{"compound": "Sc₂Pt₂In", "space_group": "P4/mbm, No. 127", "method": "r2SCAN", "D_calc [g/cm³]": 10.38, "E_hull (compound itself excluded from the hull) [meV atom⁻¹]": 1, "cohesive energy Ec [eV atom⁻¹]": 5.51, "electronic DOS g(EF) [per eV per atom]": 0.51}